r2SCAN+U run on Ag7 F12 Mn1 (P1̄, no. 2) finished: average Bader volume per Ag atom = 17.4 Å^3, average Bader volume per Mn atom = 6.3 Å^3, average Bader volume per F atom = 12.2 Å^3
DFT (r2SCAN) run on Ag1 Eu1 Mo2 O8 (I4̄, no. 82) finished: average Bader volume per Ag atom = 16.5 Å^3, average Bader volume per Eu atom = 15.0 Å^3, average Bader volume per Mo atom = 9.8 Å^3, average Bader volume per O atom = 13.4 Å^3
DFT (r2SCAN) run on Chevrel MgMo₆S₈ finished: average Bader volume per Mg atom = 7.3 Å^3, average Bader volume per Mo atom = 13.1 Å^3, average Bader volume per S atom = 23.5 Å^3
DFT (r2SCAN) run on Au1 N1 Y3 (Pm3̄m, no. 221) finished: average Bader volume per Y atom = 16.4 Å^3, average Bader volume per Au atom = 42.3 Å^3, average Bader volume per N atom = 15.2 Å^3
DFT (r2SCAN) run on Si1 V5 (Cmmm, no. 65) finished: average Bader volume per V atom = 12.2 Å^3, average Bader volume per Si atom = 17.3 Å^3
r2SCAN+rVV10 run on C₅H₅ON₃ (P1̄, no. 2) finished: average Bader volume per C atom = 8.4 Å^3, average Bader volume per H atom = 4.6 Å^3, average Bader volume per O atom = 16.8 Å^3, average Bader volume per N atom = 15.3 Å^3
r2SCAN+rVV10 run on Ba1 Np2 Rb2 S7 (I4/mmm, no. 139) finished: average Bader volume per Rb atom = 29.5 Å^3, average Bader volume per Ba atom = 28.0 Å^3, average Bader volume per Np atom = 17.7 Å^3, average Bader volume per S atom = 32.5 Å^3
DFT (r2SCAN) run on Cr2 In1 Pd9 (P4/mmm, no. 123) finished: average Bader volume per Cr atom = 10.8 Å^3, average Bader volume per Pd atom = 16.2 Å^3, average Bader volume per In atom = 14.4 Å^3
DFT (r2SCAN) run on Cu1 S5 Sr2 Te1 (Cmc2₁, no. 36) finished: average Bader volume per Sr atom = 18.5 Å^3, average Bader volume per Cu atom = 13.9 Å^3, average Bader volume per Te atom = 20.9 Å^3, average Bader volume per S atom = 27.7 Å^3
r2SCAN+rVV10 run on C₂₂H₃₀CdCl₂N₁₀O₆S₂ (P1̄, no. 2) finished: average Bader volume per Cd atom = 15.6 Å^3, average Bader volume per C atom = 9.6 Å^3, average Bader volume per O atom = 16.7 Å^3, average Bader volume per N atom = 12.0 Å^3, average Bader volume per H atom = 5.7 Å^3, average Bader volume per S atom = 27.6 Å^3
DFT (r2SCAN) run on Rb2Cd3ScF12 (R-3m) finished: average Bader volume per Rb atom = 32.3 Å^3, average Bader volume per Cd atom = 13.7 Å^3, average Bader volume per Sc atom = 8.0 Å^3, average Bader volume per F atom = 17.3 Å^3
r2SCAN+rVV10 run on Hf1 S1 Te1 (P3m1, no. 156) finished: average Bader volume per Hf atom = 13.5 Å^3, average Bader volume per Te atom = 37.1 Å^3, average Bader volume per S atom = 29.1 Å^3
DFT (r2SCAN) run on Cu5 Ni1 Zn2 (Pbam, no. 55) finished: average Bader volume per Ni atom = 12.0 Å^3, average Bader volume per Cu atom = 11.8 Å^3, average Bader volume per Zn atom = 11.4 Å^3
DFT (r2SCAN) run on Cu1 In4 Y1 (Cmcm, no. 63) finished: average Bader volume per Y atom = 18.4 Å^3, average Bader volume per Cu atom = 16.8 Å^3, average Bader volume per In atom = 25.0 Å^3
DFT (r2SCAN) run on Ga3 In2 Ni1 Y3 (P6̄2m, no. 189) finished: average Bader volume per Y atom = 16.7 Å^3, average Bader volume per Ni atom = 17.9 Å^3, average Bader volume per In atom = 29.6 Å^3, average Bader volume per Ga atom = 21.1 Å^3
r2SCAN+rVV10 run on RbLi2TlBr6 (R3) finished: average Bader volume per Rb atom = 28.2 Å^3, average Bader volume per Li atom = 4.1 Å^3, average Bader volume per Tl atom = 20.4 Å^3, average Bader volume per Br atom = 38.8 Å^3
DFT (r2SCAN) run on Au2 Mo1 Pd9 (P4/mmm, no. 123) finished: average Bader volume per Mo atom = 13.2 Å^3, average Bader volume per Pd atom = 15.1 Å^3, average Bader volume per Au atom = 17.5 Å^3
DFT (r2SCAN) run on Ge1 N2 Sb1 Ti4 (P6̄m2, no. 187) finished: average Bader volume per Ti atom = 9.6 Å^3, average Bader volume per Ge atom = 22.2 Å^3, average Bader volume per Sb atom = 24.9 Å^3, average Bader volume per N atom = 12.0 Å^3
DFT (r2SCAN) run on Al1 Co1 Zr4 (P4/mcc, no. 124) finished: average Bader volume per Zr atom = 19.1 Å^3, average Bader volume per Co atom = 19.6 Å^3, average Bader volume per Al atom = 22.7 Å^3
DFT (r2SCAN) run on Al2 La2 Sc1 (P4/mbm, no. 127) finished: average Bader volume per La atom = 27.4 Å^3, average Bader volume per Sc atom = 22.2 Å^3, average Bader volume per Al atom = 33.2 Å^3
r2SCAN+rVV10 run on C32H34N4O6 (P-1) finished: average Bader volume per C atom = 9.5 Å^3, average Bader volume per H atom = 5.9 Å^3, average Bader volume per O atom = 16.6 Å^3, average Bader volume per N atom = 15.5 Å^3
DFT (r2SCAN) run on Pd9 Ti1 V2 (P4/mmm, no. 123) finished: average Bader volume per Ti atom = 9.5 Å^3, average Bader volume per V atom = 10.2 Å^3, average Bader volume per Pd atom = 16.2 Å^3
DFT (r2SCAN) run on Co1 Pt12 Rh3 (P4/mmm, no. 123) finished: average Bader volume per Co atom = 9.7 Å^3, average Bader volume per Rh atom = 13.4 Å^3, average Bader volume per Pt atom = 15.6 Å^3
r2SCAN+rVV10 run on Au1 Ba2 P2 Pd1 (P6̄m2, no. 187) finished: average Bader volume per Ba atom = 25.6 Å^3, average Bader volume per Pd atom = 22.7 Å^3, average Bader volume per Au atom = 25.7 Å^3, average Bader volume per P atom = 24.3 Å^3